PBE gives Si2CGe [Cm] an electronic DOS in a window of about ±0.4 eV centered on the Fermi energy of 0.120 states/eV per atom.